orthorhombic SnHgS3 (C222_1) by HSE06 -> calculated minimum direct band gap 2.03 eV, calculated Eg^SOC 2.02 eV
monoclinic Rb2Ge2O5 (Cc) by the Bethe-Salpeter equation (on r²SCAN's bands) -> total oscillator strength f_tot of the first bright exciton 0.19 per nm³, singlet–triplet energy gap ΔEST 193.9 meV, oscillator strength of the first bright exciton along its strongest polarization direction 0.6 per nm³, lowest singlet exciton binding energy from the Bethe–Salpeter equation 0.958 eV, energy offset ΔE of the lowest optically bright exciton from the lowest singlet state 3 meV, energy of the first non-dark singlet exciton relative to the lowest singlet 3 meV
rhombohedral K3B6O10Cl (R3m) by r2SCAN -> formation energy from the elements -2.6 eV atom⁻¹
tetragonal PbPt2Y2 (P4/mbm) by r²SCAN, from the optical spectrum -> ħω_p (Drude) 4.66 eV
Ba3In2UO9 (P-3m1) by an independent-particle absorption spectrum (r²SCAN+rVV10, shifted to HSE06's gap) -> birefringence at 589 nm 0.022, refractive index at 589 nm 2.06, calculated absorption onset relative to the band gap 0.88 eV
rhombohedral Al3YC3 (R3m) by r²SCAN+rVV10 -> volume per atom 13 Å3/atom
monoclinic Ag3IrC6N6 (C2/m) by TASK -> calculated VBM–CBM gap 4.2 eV
rhombohedral Sc2O3 (R-3c) by r²SCAN+rVV10 -> calculated VBM–CBM gap 4.8 eV [observed: Sc2O3 (Ia-3): band gap 5.9 eV (single crystal)]
Ca2Pd3Au (R-3m) by r2SCAN -> phonon-limited electrical resistivity at room temperature in the lowest-resistivity direction 9.27 μΩ cm
rhombohedral BiOI (R-3m) by r²SCAN+rVV10 -> formation energy from the elements -1.0 eV atom⁻¹
tetragonal FeNb2B2 (P4/mbm) by r2SCAN -> calculated density 7.65 g cm⁻³, energy relative to the most stable decomposition products 19 meV atom⁻¹, cohesive energy per atom 6.64 eV atom⁻¹, total DOS at the Fermi energy 0.32 per eV per atom
orthorhombic SnSr3S (Pnma) by r²SCAN+rVV10 -> formation energy from the elements -1.4 eV atom⁻¹
hexagonal Rh3Zr5 (P6_3/mcm) by r2SCAN -> calculated density 8.26 g cm⁻³, energy relative to the most stable decomposition products 19 meV atom⁻¹, cohesive energy per atom 6.24 eV atom⁻¹, total DOS at the Fermi energy 0.84 per eV per atom
monoclinic LiAc2O6P (P2/c) by r²SCAN+rVV10 -> maximum zone-center phonon frequency without the nonanalytic correction 1118 cm⁻¹, dominant Raman peak position (120–400 cm⁻¹ window) 310 cm⁻¹, Raman scattering efficiency of the strongest peak in the 120–400 cm⁻¹ range 41.4 10⁻⁹ per cm and steradian, total Raman scattering efficiency in the 120–400 cm⁻¹ range (excluding LO modes) 61.4 10⁻⁹ per cm and steradian, fraction of the full spectrum's integrated Raman intensity due to the strongest line from 120 to 400 cm⁻¹ 18 %
SrCaPb (Pnma) by r²SCAN+rVV10 -> calculated density 5.28 g cm⁻³, energy relative to the most stable decomposition products -33 meV atom⁻¹, cohesive energy per atom 3.18 eV atom⁻¹
hexagonal Ru3B4 (P6_3/mmc) by r2SCAN -> r2SCAN resistivity of a square wire of width 8 nm at room temperature 11.3 μΩ cm
rhombohedral WAcN3 (R3c) by r2SCAN -> calculated density 11.07 g cm⁻³, energy relative to the most stable decomposition products -81 meV atom⁻¹, cohesive energy per atom 6.37 eV atom⁻¹
SrCaCu2Sb4 (P4mm) by r²SCAN+rVV10 -> smallest principal value of ħω_p 1.98 eV, solar absorptance αs (flat surface) 39 %, LSPR quality factor −ε′/ε″ (λ = 633 nm) 0.58, optical reflectance for 633 nm light 61 %, visible light transmittance of a film 10 nm thick 63 %, polarization contrast in reflectance at 633 nm 44 points
RbSeO2F (Cc) by HSE06 -> calculated VBM–CBM gap 4.0 eV
hexagonal GaRu3Pa2 (P6_3/mmc) by r2SCAN -> formation energy from the elements -0.5 eV atom⁻¹
monoclinic Mg2BaGe2O7 (C2/c), no spin by r2SCAN -> formation energy from the elements -2.5 eV atom⁻¹
rhombohedral WVLiO6 (R3) by at 0 K, r²SCAN+rVV10 -> largest component of the clamped Pockels tensor 29.36 pm/V, clamped Pockels figure of merit n³r maximised over direction 376.3 pm/V, maximum ratio of clamped n³r to the dielectric constant in the field direction 19.73 pm/V
monoclinic Ca2Rb2TeO6 (C2/m) by derived from HSE06 and from r²SCAN's bands fitted to HSE06's (with spin-orbit coupling) -> calculated Eg^SOC 4.39 eV
Ga2PSe (P-3m1) by rev-vdW-DF2 -> calculated density 4.50 g cm⁻³, energy relative to the most stable decomposition products 27 meV atom⁻¹